First-principles data

| formula | space group | case | method | remark | computed band gap [eV] | observed |
|---|---|---|---|---|---|---|
| manganese vanadium phosphide (MnVP₂) | No. 31 | uniaxially strained by -3% along [100], zero transverse strain | RPBE | - | 0.00 | - |
| wurtzite gallium(III) nitride | - | fixed AlN cell | revPBE | - | 2.45 | unstrained GaN (P63mc): band gap = 3.44 eV (direct) |
| cadmium sulphide (CdS) | No. 186 | fixed CdSe cell | PW91 | - | 0.88 | unstrained CdS (wurtzite, P63mc): band gap = 2.42 eV (at Γ) |
| Sn2Ti2SSe7 | P3m1 | - | HSE06 | - | 0.60 | - |
| In5AlN6 | Cm | at 10 GPa | HSE06@PBE | - | 1.35 | - |
| gallium aluminum phosphide (GaAl₂P₃) | No. 156 | fixed InAl₂P₃ cell | HSE06 | - | 2.39 | - |
| rubidium chloride (RbCl) | No. 225 | fixed KCl cell | TASK | - | 8.60 | unstrained RbCl (NaCl structure, Fm-3m): band gap = 8.35 eV |
| chromium(III) arsenate (CrAsO₄) | No. 63 | - | HSEsol | not the ground state | 3.05 | - |
| Zr₃CN | No. 148 | -3% equibiaxial strain in (0001), other strain components zero | PBEsol | - | 0.00 | - |
| Sn2Mo2S7Se | P3m1 | +1.5% uniaxial strain along [11-20], other dimensions held | PBE+D3(BJ) | - | 0.00 | - |
| GaScN2 | P-4m2 | - | GW (G0W0@PBE) | - | 2.95 | - |
| GeSiO4 | I-4 | +2.4% biaxial strain in the (110) plane | PBE0@PBE | - | 7.45 | - |
| La-Hg compound LaHg₂ | No. 191 | - | revPBE | - | 0.00 | - |
| lead bismuth tantalum oxide (Pb₂BiTaO₆) | No. 38 | - | r2SCAN | - | 1.80 | - |
| silver copper oxide (AgCu₇O₄) | No. 10 | - | B3LYP | - | 2.26 | - |
| ordered WS₀.₅Se₁.₅ | No. 164 | P-3m1 configuration, 5% heteroatomic pairs | HSE06@PBE | - | 1.02 | - |
| CoNi7SiGe7 | Cm | - | PBEsol | - | 0.00 | - |
| MoSSe | - | two-dimensional crystal, -3% in-plane biaxial strain | SCAN | - | 1.74 | - |
| sodium zinc yttrium selenide (Na₃ZnYSe₄) | No. 215 | - | r2SCAN | - | 2.06 | - |
| BaSc2ZrO6 | P4/mmm | - | PBEsol | - | 1.33 | - |
| MoSeTe | No. 187 | +2.4% isotropic strain within the (0001) plane | GW (G0W0@PBEsol) | - | 0.63 | - |
| HfSnS2Se2 | - | sheet, +1.5% uniaxial strain along a shortest lattice vector | PBEsol | - | 0.00 | - |
| C15 ScNi₂ | - | +0.5% isotropic strain within the (001) plane | PBE | - | 0.00 | - |
| ordered Hf₀.₅Zr₀.₅SiO₄ | No. 82 | - | HSE06@PBE | - | 6.52 | - |
| ZrO2 | P42/nmc | at 5 GPa | GW (G0W0@PBE) | - | 5.58 | ZrO2 (tetragonal, P42/nmc) at ambient pressure: band gap = 5.8 eV |
| indium scandium nitride (InSc₂N₃) | No. 156 | - | LDA | - | 1.85 | - |
| Cu6AsPO8 | P23 | - | LDA | - | 0.00 | - |
| ordered Ga₀.₄In₀.₂Al₀.₄N | No. 160 | - | B3LYP | - | 3.06 | - |
| cadmium mercury fluoride (Cd₂HgF₆) | No. 164 | - | GW (G0W0@PBEsol) | - | 3.99 | - |
| ordered CdS₀.₅Se₀.₅ | No. 156 | - | HSE06@PBE | - | 1.39 | - |
| cadmium tin oxide (CdSnO₂) | No. 11 | pressure: 3 GPa | vdW-DF-cx | - | 0.36 | - |
| rock-salt magnesium selenide | - | - | PBE | - | 1.77 | MgSe (zinc blende, F-43m): band gap = 4.05 eV (300 K) |